Simulation summary

Compound; Space group; Method; Remark; Formation enthalpy [eV atom⁻¹]; measured
In4AlPSb4; No. 160; PET-OMat-S (machine-learned potential); -; -0.09; -
CdAlPS; No. 160; hybrid DFT (HSE06); -; -0.74; -
BeAl2SiN4; No. 121; PET-OMat-S (machine-learned potential); -; -1.33; -
Nb2Ni3Si4; No. 164; DFT (LDA); doubtful: it includes the strain energy of another functional's geometry; -0.33; -
Cd2HgZnSe4; No. 6; DFT (r2SCAN); -; -0.63; -
Pd2Si; P-62m; DFT (PBEsol); -; -0.75; formation enthalpy -240.2 kJ/mol, or -0.8297 eV/atom
NaNbO3; P4mm; DFT (r2SCAN); -; -2.78; NaNbO3 (rhombic, Pbcm): formation enthalpy -1325 kJ/mol (298 K)
Zr2S2SeTe; No. 6; RPA@r2SCAN; -; -1.35; -
MnCoPd2Ni2; No. 10; PET-OMat-S (machine-learned potential); -; -0.01; -
Sc2Au2Ag3; No. 12; DFT (r2SCAN); -; -0.45; -
HfV2C2; No. 5; DFT (r2SCAN); -; -0.64; -
Ti2Zr2CN3; No. 166; DFT (r2SCAN); -; -1.70; -
Zr3Br2Cl4; No. 156; BEEF-vdW; -; -1.63; -
Ba6ZrO8; No. 225; DFT (PBEsol); -; -2.87; -
lead metasilicate; No. 13; SCAN+rVV10; -; -2.41; formation enthalpy -273.83 kcal/mol (alamosite)
Hf2Mo3; No. 166; r2SCAN+SOC; doubtful: it includes the strain energy of another functional's geometry; -0.08; -
YCu2GeP; No. 107; hybrid DFT (HSE06); -; -0.63; -
Ta4Os2NiPdSn4; I-4; hybrid DFT (HSE06); -; -0.33; -
MnCo7; No. 187; SevenNet-l3i5 (machine-learned potential); -; 0.01; -
SnSbO4; I-4m2; optB88-vdW; -; -1.40; -
RhNi6AgAl8; No. 65; optB88-vdW; doubtful: it includes the strain energy of another functional's geometry; -0.61; -
delta-AuSn; P63/mmc; r2SCAN+SOC; -; -0.14; formation enthalpy -30.1 kJ/mol (NiAs type, 298 K)
NiAu2CuSn2; No. 71; PET-OMat-S (machine-learned potential); -; -0.12; -
CaPb4Se5; No. 87; DFT (LDA); doubtful: it includes the strain energy of another functional's geometry; -0.81; -